Computed values

β-Si3N4(0001) at surface densities of 6.0 Cl nm⁻² and 6.0 NH nm⁻², etch step (*N)2SiCl2 + HCl(g) → (*N)SiCl3 + *NH (HCl breaking the Si-N back bond; once the site has reacted with 1 HCl; the site also has a dative bond to *NH2), 1.50 nm² cell
functional: HSE06-D3(BJ)//r²SCAN+rVV10 with a ωB97M-V cluster correction
remark: r2SCAN+rVV10 missed its lab check on barriers; a barrierless path may exist; a higher saddle may lie on the way; includes the relief of any strain from the step before; other bonds change too; the saddle covers only a later part of the step
activation barrier (from the start of the path): 4.22 eV
transition-state energy (relative to the separated reactants): 2.07 eV

oxygen vacancy in amorphous In–Ga–Zn–O (In:Ga:Zn = 1:2:1), 171-atom sample no. 8
functional: HSE06 (relaxed in HSE06) + transition-state theory with r²SCAN prefactors
remark: a learned potential made the glass; not checked against measurements; corrected for the glass's own relaxation
log10 of the defect's diffusivity in cm²/s (charge +2, at 100 °C): -20.2
log10 of the defect's diffusivity in cm²/s (charge +2, at 200 °C): -16.2
log10 of the defect's diffusivity in cm²/s (charge +2, at 300 °C): -13.6
log10 of the defect's diffusivity in cm²/s (charge +2, at 400 °C): -11.8

silicon, platinum-antimony pair (PtSi–SbSi), in its lowest form at each charge
functional: DFT-r2SCAN
remark: the spin is unsure
transition level above valence band (0/-1): 0.74 eV
pressure coefficient of the transition level's height above the valence band (0/-1): -1 meV/GPa
pressure coefficient of the transition level's depth below the conduction band (0/-1): -17 meV/GPa

NH/TiN(111) (1 ML, bulk-continuation N sites), Al atom (bonded to 3 C, and to N of the surface) of intact adsorbed AlMe3, coverage 1.08 per nm²
functional: r²SCAN on r²SCAN+rVV10 geometries
remark: an idealized termination; the hole is probably overscreened in this small cell
Bader charge of Al (with the core hole, counting its charge): 2.37 e
adsorbate's gain of Bader electrons with the core hole (which overstates the charge transfer): 0.37